(100) orthorhombic Ti2Te surface in Pnma by DFT-r2SCAN => specific surface energy 0.86 J m⁻²
Mg2ZnS3 in Cc by r2SCAN+rVV10 => hydrogenic donor ionization energy E_D 82.2 meV, hydrogenic donor radius 12.73 angstrom, static relative permittivity ε_r screening a point charge 6.9
hexagonal Ca5Mg in P-62m by DFT-r2SCAN => area fraction of {0001} facets in the Wulff shape 12.7 %
Sn5Se7 in P21/m, (102) surface by DFT-r2SCAN => specific surface energy 0.07 J m⁻²
orthorhombic ZnMoTeO6 in P21212 by r2SCAN+D4 => formation energy -1.71 eV per atom
CeMgGa3 in I-4m2, (110) surface by r2SCAN+rVV10 => specific surface energy 1.12 J m⁻²
NaCu4Sb2 in C2/m, no spin by DFT-r2SCAN => V/N 18.8 Å^3/atom
LaC2IO6 in C2/c, (22-1) surface by r2SCAN+rVV10 => valence band maximum below the vacuum level 6.27 eV